orthorhombic NiSi (nickel monosilicide) (space group No. 62), F randomly substituted for Si, 6.2 defects per 100 lattice sites, i.e. 12% of the Si sublattice
functional: GGA-PBEsol
remark: many defects may have changed form on relaxing; a cell changed shape, which a film might not allow
g(EF), electronic density of states per atom at the Fermi level: 0.32 states/(eV atom)

tetragonal Ru2Al3 (space group No. 139), randomly located nitrogen interstitial defects (N_i), defect-to-lattice-site ratio 6.0:100
functional: r2SCAN on PBEsol geometries
g(EF), electronic density of states per atom at the Fermi level: 0.13 states/(eV atom)

CoSi (space group P213), randomly placed B atoms on Si sites, 3.1 per 100 lattice sites, or 6% of the Si sites, begun with parallel moments
functional: r2SCAN on PBEsol geometries
remark: this functional tends to overestimate metals' moments
g(EF), electronic density of states per atom at the Fermi level: 0.27 states/(eV atom)

orthorhombic TiSi2 (titanium disilicide) (space group No. 70), F randomly substituted for Si, 6.2 defects per 100 lattice sites, i.e. 9% of the Si sublattice
functional: LDA on PBEsol geometries
remark: many defects may have changed form on relaxing
g(EF), electronic density of states per atom at the Fermi level: 0.46 states/(eV atom)

cubic Ni (nickel) (space group No. 225), free-standing (100) slab, 1.21 nm thick,, thickness of 7 atomic planes
functional: RPBE on rescaled PBEsol geometries
g(EF), electronic density of states per atom at the Fermi level: 1.70 states/(eV atom)

cubic Ta (tantalum) (space group No. 229), randomly located fluorine interstitial defects (F_i), defect-to-lattice-site ratio 6.0:100
functional: LDA on PBEsol geometries
g(EF), electronic density of states per atom at the Fermi level: 1.0 states/(eV atom)

amorphous phase of Ta36Al24C40, liquid-quenched
functional: r2SCAN on PBEsol geometries
remark: some light atoms bonded to each other; a learned potential made the glass
total DOS per atom at the Fermi energy: 0.31 states/(eV atom)

Re (space group P63/mmc), free-standing 1.25 nm diameter [0001] nanowire, 37 atoms per repeat
functional: PBEsol on rescaled r2SCAN geometries
g(EF), electronic density of states per atom at the Fermi level: 1.00 states/(eV atom)

cubic Cu (copper) (space group No. 225), Pt randomly substituted for Cu, defect-to-lattice-site ratio 12.0:100
functional: GGA-PBEsol
g(EF), electronic density of states per atom at the Fermi level: 0.31 states/(eV atom)

tetragonal Al3Hf (space group No. 139), suspended 1.28 nm diameter [110]-oriented nanowire, D0₂₂ structure, 42 atoms per repeat, Al31Hf11
functional: PBEsol + non-self-consistent spin-orbit coupling on rescaled r2SCAN geometries
g(EF), electronic density of states per atom at the Fermi level: 0.580 states/(eV atom)

cubic OsSi (osmium monosilicide) (space group No. 221), free-standing (110) slab, 2.29 nm thick,, thickness of 11 atomic planes
functional: r²SCAN
g(EF), electronic density of states per atom at the Fermi level: 0.244 states/(eV atom)

cubic PtAl2 (platinum dialuminide) (space group No. 225), free-standing (110) slab, 0.83 nm thick,, thickness of 4 atomic planes
functional: RPBE on rescaled r2SCAN geometries
g(EF), electronic density of states per atom at the Fermi level: 0.448 states/(eV atom)

amorphous phase of Ir35Ti65, liquid-quenched
functional: r2SCAN on PBEsol geometries
remark: a learned potential made the glass
total DOS per atom at the Fermi energy: 0.95 states/(eV atom)

trigonal Pd2Al3 (space group No. 164), suspended 0.97 nm diameter [0001]-oriented nanowire, 24 atoms/cell, cell formula Al14Pd10
functional: RPBE on rescaled r2SCAN geometries
g(EF), electronic density of states per atom at the Fermi level: 0.477 states/(eV atom)

NbSi2 (space group P6222), free-standing 0.87 nm diameter [0001] nanowire, 27 atoms per repeat, as Nb9Si18
functional: r²SCAN
remark: partly reconstructed from the ideal cut; magnetic here, unlike the bulk, perhaps spuriously; functionals differ widely on its moments; another spin state competes; another spin state is nearly tied, and may conduct very differently
g(EF), electronic density of states per atom at the Fermi level: 0.314 states/(eV atom)

orthorhombic PdSi (palladium monosilicide) (space group No. 62), free-standing (100) slab, 0.84 nm thick,, 12 atomic layers, Si termination top and bottom, bulk-truncated d12(Si–Pd) = 0.97 Å
functional: PBEsol on rescaled r2SCAN geometries
g(EF), electronic density of states per atom at the Fermi level: 0.286 states/(eV atom)

hexagonal WC (tungsten carbide) (space group No. 187), suspended 1.49 nm diameter [10-10]-oriented nanowire, 84 atoms/cell, cell formula W42C42
functional: RPBE on rescaled r2SCAN geometries
remark: functionals differ widely on its moments
g(EF), electronic density of states per atom at the Fermi level: 0.465 states/(eV atom)

tetragonal NbAs (niobium arsenide) (space group No. 109), free-standing (112) slab, 1.13 nm thick,, non-symmetric slab, 10 layers of atoms, niobium-terminated upper face decorated with ordered nitrogen adatoms at an areal density of 3.2 nm⁻²
functional: PBEsol + non-self-consistent spin-orbit coupling on rescaled r2SCAN geometries
remark: functionals differ widely on its moments
density of states at the Fermi energy per conductor atom: 0.511 states/(eV atom)

trigonal Pt2Al3 (space group No. 164), suspended 0.49 nm diameter [2-1-10]-oriented nanowire, 5 atoms/cell, cell formula Al3Pt2
functional: r²SCAN
remark: partly reconstructed from the ideal cut
g(EF), electronic density of states per atom at the Fermi level: 0.323 states/(eV atom)

hexagonal Ru (ruthenium) (space group No. 194), Rh randomly substituted for Ru, defect-to-lattice-site ratio 6.2:100
functional: LDA on PBEsol geometries
g(EF), electronic density of states per atom at the Fermi level: 0.91 states/(eV atom)

amorphous phase of Ir54Ta36N10, liquid-quenched
functional: r2SCAN on PBEsol geometries
remark: a learned potential made the glass
total DOS per atom at the Fermi energy: 0.51 states/(eV atom)

cubic Al3Sc (scandium trialuminide) (space group No. 221), randomly located boron interstitial defects (B_i), defect-to-lattice-site ratio 2.9:100
functional: r2SCAN on PBEsol geometries
g(EF), electronic density of states per atom at the Fermi level: 0.30 states/(eV atom)

tetragonal CuAl2 (copper dialuminide) (space group No. 140), Co randomly substituted for Cu, 11.9 defects per 100 lattice sites, i.e. 36% of the Cu sublattice
functional: r2SCAN on PBEsol geometries
g(EF), electronic density of states per atom at the Fermi level: 0.40 states/(eV atom)

cubic W (tungsten) (space group No. 229), F randomly substituted for W, defect-to-lattice-site ratio 12.0:100
functional: r2SCAN on PBEsol geometries
remark: the lattice partly rebuilt itself on relaxing
g(EF), electronic density of states per atom at the Fermi level: 0.50 states/(eV atom)

tetragonal TaAs (tantalum arsenide) (space group No. 109), free-standing (001) slab, 2.34 nm thick,, asymmetric slab of 16 atomic layers, Ta-terminated top surface
functional: RPBE on rescaled r2SCAN geometries
remark: a lower magnetic state may have been missed; the relaxation wasn't fully converged
g(EF), electronic density of states per atom at the Fermi level: 0.326 states/(eV atom)

amorphous phase of Ti54W36N10, liquid-quenched
functional: r2SCAN on PBEsol geometries
remark: a learned potential made the glass
total DOS per atom at the Fermi energy: 0.86 states/(eV atom)

hexagonal TaSi2 (tantalum disilicide) (space group No. 180), suspended 1 nm diameter [0001]-oriented nanowire, 36 atoms/cell, cell formula Ta12Si24
functional: PBEsol + non-self-consistent spin-orbit coupling on rescaled r2SCAN geometries
remark: partly reconstructed from the ideal cut
g(EF), electronic density of states per atom at the Fermi level: 0.299 states/(eV atom)

cubic OsAl (space group No. 221), suspended 0.96 nm diameter [100]-oriented nanowire, 16 atoms/cell, cell formula Al8Os8
functional: PBEsol + non-self-consistent spin-orbit coupling on rescaled r2SCAN geometries
remark: partly reconstructed from the ideal cut
g(EF), electronic density of states per atom at the Fermi level: 0.882 states/(eV atom)

cubic TaN (tantalum nitride) (space group No. 225), suspended 0.61 nm diameter [100]-oriented nanowire, 12 atoms/cell, cell formula Ta6N6
functional: r²SCAN
remark: partly reconstructed from the ideal cut
g(EF), electronic density of states per atom at the Fermi level: 0.290 states/(eV atom)

hexagonal MoP (molybdenum phosphide) (space group No. 187), free-standing (10-10) slab, 1.12 nm thick,, non-symmetric slab, 8 layers of atoms, phosphorus-terminated upper face decorated with ordered oxygen adatoms at an areal density of 9.7 nm⁻²
functional: PBEsol + non-self-consistent spin-orbit coupling on rescaled r2SCAN geometries
density of states at the Fermi energy per conductor atom: 0.464 states/(eV atom)

hexagonal Ti (titanium) (space group No. 194), free-standing (0001) slab, 2.32 nm thick,, thickness of 10 atomic planes
functional: RPBE on rescaled r2SCAN geometries
remark: functionals differ widely on its moments
g(EF), electronic density of states per atom at the Fermi level: 1.07 states/(eV atom)

cubic ZrN (zirconium nitride) (space group No. 225), free-standing (110) slab, 1.78 nm thick,, thickness of 11 atomic planes
functional: RPBE on rescaled r2SCAN geometries
g(EF), electronic density of states per atom at the Fermi level: 0.445 states/(eV atom)